Computed values

- TiMoCl<sub>6</sub> in C2: r2SCAN+U+rVV10 max. atomic moment 2.13 Bohr magnetons, μ<sub>0M</sub> 0.12 T
- CsAu<sub>3</sub>Se<sub>2</sub> in P-3m1: r2SCAN+rVV10 B<sub>0</sub> 19 GPa
- beta-thorium tetrachloride: r²SCAN magnetic moment per atom 0.00 Bohr magnetons per atom
- Rb<sub>3</sub>CoO<sub>3</sub>(O<sub>2</sub>) in P2<sub>1</sub>/m: r2SCAN+U formation energy from the elements -1.22 eV/atom
- ScCrSi in P4/nmm: r²SCAN V/N 17.1 A^3/atom
- Na<sub>2</sub>H(OH) in P4<sub>2</sub>/m: GGA-PBE magnetic moment per atom 0.00 Bohr magnetons per atom
- Th<sub>2</sub>Mn<sub>2</sub>Ge<sub>2</sub>C in C2/m: r²SCAN V/N 19.0 A^3/atom
- HfCoGe in Pnma: GGA-PBE V/N 15.3 A^3/atom
- EuLuCuTe<sub>3</sub> in Cmcm: r2SCAN+rVV10 max. atomic moment 6.92 Bohr magnetons, μ<sub>0M</sub> 0.49 T, energy of the lowest non-ferromagnetic order relative to the ferromagnetic state 1 meV per magnetic atom
- NaAsTe<sub>2</sub> in Cc: an optimally tuned hybrid (PBE-based, with a spin-orbit correction) calculated E<sub>g</sub>^dir − E<sub>g</sub> (optimally tuned hybrid) 0.40 eV
- CsSrCd<sub>4</sub> in Imm2: r²SCAN formation energy from the elements -0.14 eV/atom
- CrFeB<sub>8</sub> in P2<sub>1</sub>: GGA-PBE V/N 7.3 A^3/atom
- cubic strontium nickelate: r2SCAN+U formation energy from the elements -1.72 eV/atom
- SrAgSeF in P4/nmm: r2SCAN+rVV10 magnetic moment per atom 0.00 Bohr magnetons per atom
- Ba<sub>2</sub>YHO<sub>3</sub> in P4/nmm: HSE calculated band gap 4.59 eV
- orthorhombic bismuth chromite: r2SCAN+U calculated minimum direct energy gap 2.71 eV
- platinum(II) iodide in R-3: r2SCAN+D4 formation energy from the elements -0.14 eV/atom; vs experiment: PtI2 (phase not stated): formation enthalpy -16.7 kJ/mol (298 K)
- Sr<sub>3</sub>LaN<sub>6</sub> in R3c: r²SCAN formation energy from the elements -0.69 eV/atom
- cesium diuranate in C2/m: r²SCAN B<sub>0</sub> 54 GPa
- CaMgSi<sub>2</sub>As<sub>4</sub> in I-4: r²SCAN calculated band gap 1.18 eV
- BaPb<sub>3</sub>Br<sub>4</sub>F<sub>4</sub> in P4mm: r2SCAN+rVV10 V/N 22.6 A^3/atom
- Zr<sub>2</sub>BeC<sub>2</sub> in R3m: r²SCAN formation energy from the elements -0.79 eV/atom
- NaAuTe<sub>2</sub>O<sub>8</sub> in C2/m: r²SCAN calculated density 5.93 g/cm³, signed distance to the hull of all other phases (positive above) 54 meV atom⁻¹, E<sub>coh</sub> 3.57 eV/atom
- Ba3Er2O6 in R-3c: HSE calculated density 7.26 g/cm³, signed distance to the hull of all other phases (positive above) 16 meV atom⁻¹